Simulation summary

According to r²SCAN+rVV10, the reaction SiCl4(g) → SiCl3* + Cl* (dissociative adsorption; SiCl3 goes to the Ge atom and Cl to the Si atom) at the two atoms of one dimer (bare Si and bare Ge) on 2×1-reconstructed Si(001), otherwise H-terminated (periodic surface cell, 2.36 nm²) has a zero-point correction to the activation barrier (from the adsorbed state) of 0.00 eV, a zero-point correction to the transition-state energy (relative to the separated reactants) of 0.01 eV, a zero-point correction to the adsorption energy before reaction of 0.01 eV and a zero-point correction to the reaction energy (from the separated reactants to the product) of 0.03 eV.

At the r²SCAN+rVV10 level, the etch step (*O)3Si(CH3) + HF(g) + H2O(g) → (*O)2SiF(CH3) + *OH + H2O(g) (HF breaking the Si-O back bond, with H2O as the proton's relay) on a-SiO₂ with 4.1 Si-CH₃ groups/nm² (initial d(Si-O) = 1.61, 1.64, 1.66 Å and d(Si-C) = 1.84 Å at the reacting Si, 1.66 Å bond broken, cell area 1.45 nm²) (remark: one patch of a glass that a learned potential made; one site of one small amorphous model) shows a zero-point correction to the activation barrier (from the adsorbed state) of -0.03 eV, a zero-point correction to the transition-state energy (relative to the separated reactants) of 0.14 eV and a zero-point correction to the co-adsorption energy of both molecules before reaction of 0.17 eV.